Calculated properties

Q: What does AM05 give for the neutral F vacancy in tetragonal FH₅Rb₂Si [I4mm, no. 107] (36-atom cell, from the pure elements) (remark: doubtful: it includes the strain energy of another functional's geometry)?
A: The defect formation energy is 5.7 eV.

Q: What does SG4 give for the (100) facet of tetragonal AuGaMg₂Se₄ [I-42m, no. 121] (14.8 Å film)?
A: The ionization potential is 5.8 eV.

Task: estimate the DFT (PBEsol) result for tetragonal Cl₅Cs₂HfI [I4mm, no. 107].
Answer: energy of formation -2.0 eV per atom

Q: What does r2SCAN+rVV10 give for the (110) facet of cubic InNbTi₂ [Fm-3m, no. 225] (11.6 Å film)?
A: The work function is 4.5 eV.

Task: estimate the r2SCAN+rVV10 result for the (010) facet of orthorhombic CuV₉ [Cmmm, no. 65] (7.9 Å film).
Answer: density of states within about 0.2 eV of the Fermi level 1.213 states/eV per atom

Task: estimate the r2SCAN meta-GGA result for substitutional As on the Ge site (next to 1 Ga and 2 Ge) in monoclinic Ca₃Ga₂Ge₄ [C2/m, no. 12] (1 in 12).
Answer: substitution energy -0.1 eV

Task: estimate the r2SCAN meta-GGA result for the neutral As vacancy (site 1 of 4) in triclinic As₂GaIn₂Sb [P1, no. 1] (36-atom cell).
Answer: mean outward shift of the defect site's first shell of neighbours -0.163 Å and largest shift of a host atom 1.141 Å

Task: estimate the MACE-MPA-0 (machine-learned potential) result for the (100) facet of orthorhombic BiPd₃ [Pmma, no. 51] (21.1 Å film).
Answer: surface energy 0.9 J/m²

Q: What does r2SCAN+SOC give for the (100) facet of tetragonal AgMgSr [P4/nmm, no. 129] (6.8 Å film)?
A: The density of states within about 0.2 eV of the Fermi level is 0.650 states/eV per atom.

Task: estimate the r2SCAN meta-GGA result for monoclinic FeGe₂ScZr [C2/m, no. 12].
Answer: density of states within about 0.4 eV of the Fermi level 0.663 states/eV per atom

Q: What does DFT-LDA give for a (110) film of Sr2MgAu (about 8 Å thick (on the ordered crystal's own axes)) (remark: doubtful)?
A: The density of states within about 0.2 eV of the Fermi level is 0.907 states/eV per atom.

Task: estimate the DFT (PBEsol) result for substitutional Te on the At site in rhombohedral AgAtCa₂O₆ [R3, no. 146] (1 in 4).
Answer: substitution energy -2.6 eV

Q: What does SOGGA give for substitutional Br on the Se site (site 1 of 2) in monoclinic BaLi₂SSe₃Si [Cm, no. 8] (1 in 12)?
A: The substitution energy is 0.9 eV.

Q: What does HISS give for the (110) facet of cubic O₆PbRa₂Te [Fm-3m, no. 225] (12.3 Å film)?
A: The calculated band gap is 3.3 eV.

Q: What does HSE06 hybrid DFT give for the (100) facet of tetragonal Li₂Se₄SnSr [I-42m, no. 121] (3.5 Å film)?
A: The surface energy is 0.3 J/m².

Task: estimate the GAM result for substitutional Au on the Co site in orthorhombic CoNa₂Se₂ [Ibam, no. 72] (1 in 6) (remark: not the ground state).
Answer: density of states within about 0.4 eV of the Fermi level 0.522 states/eV per atom, spin polarisation near the Fermi level -78.78 %, net spin moment of the cell 16 μB and largest spin moment on one atom 2.228 μB

Q: What does HSE06 hybrid DFT give for orthorhombic La₂PTe [Pmmn, no. 59]?
A: The volume is 31 Å³ per atom.

Task: estimate the DFT-LDA result for the (010) facet of orthorhombic Al₂Ru₃Ti [Cmmm, no. 65] (19.0 Å film).
Answer: density of states within about 0.2 eV of the Fermi level 0.754 states/eV per atom

Task: estimate the DFT (PBEsol) result for Fe substituting for Mn in Mn2Co4AlGe [R-3m] (1 in 8).
Answer: substitution energy 0.1 eV

Task: estimate the DFT (PBEsol) result for the (010) facet of orthorhombic CoTa₅ [Cmmm, no. 65] (6.6 Å film).
Answer: work function 4.8 eV

Q: What does r2SCAN meta-GGA give for substitutional Si on the Sb site (next to 4 Sb and 6 Zr) in tetragonal Sb₄Zr₃ [I4/mmm, no. 139] (25% Si)?
A: The lattice constant a is 3.777 Å, the lattice constant c is 21.77 Å, the mean distance from the doped site to its 10 nearest neighbours is 3.073 Å and the change in volume per atom is -6.918 %.

Q: What does BEEF-vdW give for the neutral Pt vacancy (next to 6 Ag and 6 Pt) in rhombohedral Ag₂Pt₃ [R-3m, no. 166] (35-atom cell, Pt-rich) (remark: doubtful: it includes the strain energy of another functional's geometry)?
A: The defect formation energy is 1.3 eV.

Q: What does DFT-LDA give for rhombohedral As₃STe₄Y₈ [R-3m, no. 166] (remark: doubtful: it includes the strain energy of another functional's geometry)?
A: The energy of formation is -1.7 eV per atom.

Task: estimate the HLE17 result for hexagonal C₂Nb₄PSi [P-6m2, no. 187].
Answer: density of states within about 0.4 eV of the Fermi level 0.367 states/eV per atom